pristine Rh(111), ordered monolayer of the carboxylic acid C13H10O2 (R-COOH → RCOO* + ½ H2, R = biphenyl-4-yl), molecules packed at 3.22 per nm², 1 to a cell
functional: rev-vdW-DF2
remark: this kind of calculation missed its lab check; such changes were mostly too negative
ΔΦ: -1.42 eV

Si(110) with H termination away from the reaction site, reaction AsH2C(CH3)3(g) → AsHC(CH3)3* + H* (dissociative adsorption) at two top atoms that face each other across a trough (bare Si and bare Si), surface supercell of 1.25 nm²
functional: RPBE//r2SCAN+rVV10
remark: not checked against measurements; that state lies past the path's highest saddle
pre-reaction adsorption energy, negative when bound: -0.31 eV

clean wurtzite ZnO(10-10), ordered monolayer of the thiol C11H22S (R-SH → RS* + H*, R = undec-10-enyl, H* on a surface anion)
functional: r2SCAN+rVV10 on rev-vdW-DF2 geometries
remark: this kind of calculation missed its lab check
SAM packing density with the lowest energy per adsorbate (2.98 vs 3.98 vs 4.47): 2.98 molecules/nm²

interstitial O in the HfSiO4/Si(001) interface region, 0.8 Å into the Si from interface 2, the lower (001) face of Si against HfSiO4, bonded to 2 Si at charge 0, bonded to 1 Hf + 1 Si at charge -2
functional: DFT-r2SCAN
remark: one site in one model; includes a wider rearrangement of the stack; the defect moves or rebonds away from this site; its depth differs with its charge; the same calculation in HSE06 missed its lab check
effective correlation energy U_eff at charge state -1: -2.30 eV

rhombohedral InGaZnO4 (R3m) with Ge substituting for 11.1% of the Zn (1.4×10²¹ dopants per cm³), gallium and zinc occupying different crystal layers, neutral dopant superlattice, r2SCAN cell parameters of the undoped host, site symmetry m (C_s), SOC excluded
functional: DFT-r2SCAN
remark: not checked against measurements
Fermi energy above the conduction band edge for jellium doping of the pure host to the same electron density: 1.888 eV

CdTe (F-43m) with Cu on 6.25% of the Cd sites (9.0×10²⁰ cm⁻³), periodic array of neutral dopants, at the undoped r2SCAN+rVV10 lattice, no spin-orbit coupling
functional: HSE06 on r2SCAN geometries
remark: not checked against measurements
number of valence-band holes per acceptor: 1
calculated bandgap of the undoped material: 1.545 eV

gas-phase formation of Ta(CH3O)2Cl3 and HCl from Ta(CH3O)Cl4 and CH3OH by protonolysis
functional: transition-state theory with Eckart tunneling on PW6B95-D3(BJ)//ωB97X-D3(BJ)
remark: the same calculation in ωB97M-V missed its lab check on rates; overstated, as the saddle lies below the reactants
log₁₀ of the rate coefficient in cm³ molecule⁻¹ s⁻¹ at 100 °C in the high-pressure limit: -14.1
log₁₀ of the rate coefficient in cm³ molecule⁻¹ s⁻¹ at 200 °C in the high-pressure limit: -14.2
log₁₀ of the rate coefficient in cm³ molecule⁻¹ s⁻¹ at 300 °C in the high-pressure limit: -14.3
log₁₀ of the rate coefficient in cm³ molecule⁻¹ s⁻¹ at 400 °C in the high-pressure limit: -14.3

ZnEt2 adsorbed on fluorinated rutile GeO2(110), with 5.6 terminal F and 5.6 bridging F per nm², coverage 0.93 per nm², intact
functional: RPBE-D3//r2SCAN+rVV10
remark: not checked against measurements; the gap nearly closes, so it's sensitive to the cell and method; depends on the slab's thickness
energy of adsorption, negative when adsorption is favorable: -0.84 eV